First-principles data

GW (G0W0 from r2SCAN) gives Cs2ZnGeS4 (space group C2) (start: r²SCAN) a calculated bandgap energy of 4.94 eV.
r2SCANh gives PtSb32O47 (space group P1) a calculated bandgap energy of 2.32 eV.
r²SCAN predicts that the Ta-Ir-Ga compound Ta4Ir5Ga (space group C2/m) has a calculated bandgap energy of 0.00 eV.
r²SCAN predicts that Ir9HgSn8Te2 (space group P-3m1) has a calculated bandgap energy of 0.00 eV.
r²SCAN predicts that Sr6Cu7Mn4O10S6 (space group Cmm2) has a calculated bandgap energy of 0.00 eV.
HSE gives AlSiS (space group R-3m) a calculated bandgap energy of 1.56 eV.
HSE gives Na3LiGa3Ge3O12(OH) (space group R3c) a calculated bandgap energy of 4.15 eV.
HSE06+D3 predicts that BiAsSe3 (space group Pnma) has a calculated bandgap energy of 1.06 eV.
r2SCAN+rVV10 predicts that the indium aluminum selenide InAlSe2 (space group I4/mcm) has a calculated bandgap energy of 0.00 eV.
HSE predicts that Na2(NH3)H2 (space group Cm) has a calculated bandgap energy of 4.25 eV.
HSE gives the lead titanium oxide Pb3TiO8 (space group P2/c) a calculated bandgap energy of 1.57 eV.
r2SCAN+rVV10 gives the potassium gold antimonide KAu2Sb2 (space group P4/nmm) a calculated bandgap energy of 0.00 eV.
r²SCAN gives Ba2La2CuO3N2 (space group Immm) a calculated bandgap energy of 0.00 eV.
r2SCAN+rVV10 gives the Ir-Pt-Cu-Ga compound IrPt4Cu9Ga2 (space group P4/mmm) a calculated bandgap energy of 0.00 eV.
HSE predicts that K2LaSb3O10 (space group Pnn2) has a calculated bandgap energy of 2.53 eV.
DD-r2SCANH gives BeSiP2 (space group Pna21) a calculated bandgap energy of 2.02 eV.